{"compound": "Lu₂RuP", "space_group": "Amm2", "method": "PET-OMAD-S (machine-learned potential)", "remark": "doubtful: it relaxed to a cell whose proportions differ from the given one's by over 8%", "K_0 [GPa]": 100}
{"compound": "Ba3Sc4O9", "space_group": "R-3m", "method": "SevenNet-0 (machine-learned potential)", "K_0 [GPa]": 119}